RuCu₂O₅ (I4mm, tetragonal), -1.6% biaxial strain in the (001) plane by rev-vdW-DF2 -> density of states within about 0.2 eV of the Fermi energy 0.224 states/eV per atom, E(ε) − E(0) 5.850 meV per atom, average in-plane stress (tensile positive) -3.512 GPa
AuBe5-type UNi₅, +4.5% biaxial strain in the (111) plane, other dimensions held by PET-OMat-S (machine-learned potential) (remark: without LO-TO splitting) -> maximum zone-center phonon frequency (no LO-TO splitting) 336 cm-1
cubic palladium disulfide, at 4 GPa by rMS-RPBEl -> density of states within about 0.4 eV of the Fermi energy 0.554 states/eV per atom
C₄H₁₁NO₂Se (Pmn2₁, orthorhombic), on the lattice of C4H11NO2S by TASK -> electron effective mass m* 1.20 m_e
Cu₂SnTe₃ (Cc, monoclinic), Cc order by GGA-PBEsol -> E_form -0.10 eV per atom [measured: Cu2SnTe3 (phase not stated): formation enthalpy = -118.7 kJ/mol (298 K, EMF)]
CdZn₅S₆ (R3, rhombohedral), +4.5% uniaxial strain along [11-20] by GGA-PBEsol -> cell volume per atom 20.4 Å³/atom
Ir₂NiSn (P4/mmm, tetragonal) by GGA-PBEsol -> frequency of the lowest Γ-point optical mode (negative values denote imaginary frequencies) 93.17 cm-1
KTlRuF₆ (F4̄3m, cubic) by SevenNet-l3i5 (machine-learned potential) (remark: without LO-TO splitting) -> maximum zone-center phonon frequency (no LO-TO splitting) 533 cm-1
La₂Y₂Ge₂O (I4/mmm, tetragonal) by r²SCAN -> elastic constant C33 133.2 GPa, elastic constant C44 28.57 GPa, polycrystalline Poisson's ratio ν (Hill average) 0.271, v_L (polycrystal) 4.761 km/s, polycrystalline shear wave velocity 2.669 km/s, Debye characteristic temperature from elastic data 304.8 K
CsHgInCl6 (P312) by GGA-PBEsol -> elastic constant C33 16.35 GPa, elastic constant C44 6.05 GPa, polycrystalline Poisson's ratio ν (Hill average) 0.358, v_L (polycrystal) 2.494 km/s, polycrystalline shear wave velocity 1.172 km/s, Debye characteristic temperature from elastic data 121.7 K
MgZnSe₂ (P6̄m2, hexagonal), +3% uniaxial strain along [0001] by LDA -> E(ε) − E(0) 4.837 meV per atom, σ_uniaxial (tensile > 0) 2.179 GPa
LaMnSiN (P4/nmm, tetragonal), -3.6% uniaxial strain along [001], other dimensions held by GGA-PBEsol -> E(ε) − E(0) 19.69 meV per atom, σ_uniaxial (tensile > 0) -11.90 GPa
Ca₂BiNbO₆ (C2/m, monoclinic), -2% uniaxial strain along [010] by DD-r2SCANH -> calculated min. direct gap 3.534 eV
Rb₂TeO₂F₄ (I4/m, tetragonal), -2.25% uniaxial strain along [100] by HSE06 -> calculated min. direct gap 5.385 eV, median of the energy distribution of optical transitions 14.97 eV, E(ε) − E(0) 0.642 meV per atom, σ_uniaxial (tensile > 0) -0.323 GPa
ZrSnSe₄, free-standing 2D crystal by GGA-PBEsol -> WF 5.88 eV
21R-silicon carbide, +2.25% shear strain between [1-100] and [0001] by r²SCAN -> average nearest-neighbor distance 1.878 Å, minimum distance from C to its nearest neighbors 1.876 Å, maximum first-shell C–neighbour separation r_max 1.895 Å